Simulation summary

Compound & Space group & Theory & D(E) averaged from about 0.2 eV below to about 0.2 eV above E$_{F}$ [states/eV per atom] \\
\hline
ZrCuGa$_{2}$ & P4/nmm & r²SCAN+rVV10 & 0.317 \\